Pt2HfS6 (space group P-31m)
functional: PBE+D3(BJ)
formation energy: -0.78 eV per atom

NbTiSi4 (space group Amm2)
functional: PBEsol
formation energy: -0.58 eV per atom

VHf3N4 (space group Cmmm)
functional: PBEsol
formation energy: -1.66 eV per atom

Cu3VSeS3 (space group R3m)
functional: LDA
remark: doubtful: it includes the strain energy of another functional's geometry
formation energy: -0.64 eV per atom

Nb8As5P3 (space group P1)
functional: PET-OMAD-S (machine-learned potential)
formation energy: -0.86 eV per atom

Pb2K2PSb (space group P3m1)
functional: PBE
formation energy: -0.28 eV per atom

Sn2GeSe6 (space group P-31m), ultrathin sheet, 1 layer
functional: PBEsol+D3(BJ)
formation energy: -0.15 eV per atom

NbZrN2 (space group P-6m2)
functional: LDA
remark: doubtful: it includes the strain energy of another functional's geometry
formation energy: -1.81 eV per atom

orthorhombic SnAg3
functional: PET-OMat-S (machine-learned potential)
formation energy: -0.02 eV per atom
expt.: formation enthalpy = -16.7 kJ/mol, or -0.0433 eV/atom (ε, 298 K, nominal composition Ag0.744Sn0.256, tin solution calorimetry)

rock-salt SnTe (space group Fm-3m)
functional: SevenNet-l3i5 (machine-learned potential)
formation energy: -0.29 eV per atom
expt.: formation enthalpy = -61.2 kJ/mol (NaCl structure (B1), 298 K)

SnHfSe3S, ultrathin sheet
functional: PBE
formation energy: -0.83 eV per atom

Ta6NbHfSi8 (space group Amm2)
functional: LDA
remark: doubtful: it includes the strain energy of another functional's geometry
formation energy: -0.33 eV per atom